- pentatitanium trisilicide in No. 193, Rh diffusing by the vacancy mechanism, substitutional on the Ti site, paired with V_Ti: optB86b-vdW on r2SCAN geometries (remark: not checked against measurements; activation energies built on it missed their lab check) migration barrier (along [001]) 2.75 eV, upper bound on the migration barrier (in all three dimensions) 3.33 eV, top of the highest hop in which the guest moves (above the lowest guest-vacancy pair) 2.75 eV